We ran HSE06 on the oxygen vacancy (V_O) in cassiterite (SnO2) (charge +1, spin 1/2, about C2v symmetry, nucleus: Sn with 6 O at 2.05 to 2.12 Å, 3.71 Å from the atom with the most spin) (remark: the isotropic part lacks core polarization) and found that its principal ¹¹⁹Sn hyperfine coupling constant of smallest magnitude is -553 MHz, its ¹¹⁹Sn hyperfine A-tensor eigenvalue with the second-largest absolute value is -554 MHz and its A(¹¹⁹Sn) principal value (largest in magnitude) is -594 MHz.